Computed values

Task: estimate the PBEsol at r2SCAN's lattice result for a N_O center in cubic Sc2O3 [Ia-3] (charge state -1, C1 symmetry).
Answer: mean distance from N to 4 Sc neighbours (for the defect's N) 2.067 Å